DFT results

Task: estimate the r2SCAN+rVV10 result for cubic TaN(100) with an YCo$_5$(11$\bar{2}$1) overlayer.
Answer: ideal work of separation 3.25 J/m^2, d$_{min}$ (film–substrate) 2.00 Å and contact potential 0.98 eV

Task: estimate the r2SCAN+rVV10 result for the interface between TiN(001) and FeSi-structured CoSi(001).
Answer: ideal work of separation 1.98 J/m^2, W$_{ad}$ (capped at 2γ_metal) 1.98 J/m^2, equilibrium contact angle 84 ° and film–substrate separation 1.96 Å

Task: estimate the r2SCAN+rVV10 result for CdSnP$_2$(101) with a CdSiAs$_2$(101) overlayer.
Answer: work of separation W$_{sep}$ 1.61 J/m^2, closest approach of atoms across the junction 2.26 Å and dipole-induced energy shift at the interface 0.02 eV

Task: estimate the r2SCAN+rVV10 result for Fm-3m TiC(100) on Fm-3m K2PdCl6(100) (remark: this method failed a lab check: work of separation).
Answer: ideal work of separation 0.29 J/m^2